Compound & Space group & Case & Theory & Remark & Result & observed \\
\hline
Zn$_{6}$S$_{5}$Te & No. 8 & - & PET-OMat-S (machine-learned potential) & - & volume 21.7 Å³ per atom & - \\
ordered In$_{0.8}$Al$_{0.2}$As$_{0.4}$P$_{0.6}$ & No. 44 & - & AM05 & - & theoretical smallest direct gap 0.505 eV & - \\
Ca$_{3}$CdO$_{4}$ & No. 47 & -1% (001) biaxial strain & GGA-PBEsol & - & theoretical band gap 2.26 eV & - \\
Sc$_{2}$Ga$_{3}$AlN$_{6}$ & No. 65 & - & SCAN & doubtful: it includes the strain energy of another functional's geometry & energy of formation -0.97 eV per atom & - \\
Al$_{3}$B$_{2}$As$_{5}$ & No. 160 & - & GGA-PBEsol & - & theoretical band gap 0.44 eV & - \\
Sr$_{2}$H$_{2}$BrI & No. 99 & - & PBEsol+D3(BJ) & - & volume 21.6 Å³ per atom & - \\
CdZn3S3Te & P3m1 & - & MACE-MPA-0 (machine-learned potential) & - & volume 24.0 Å³ per atom & - \\
SiC & No. 187 & ε_[0001] = -1%, uniaxial & GW (G0W0@r²SCAN) & - & theoretical smallest direct gap 2.768 eV & unstrained SiC (3C, F-43m): smallest direct gap 6.0 eV (298 K) \\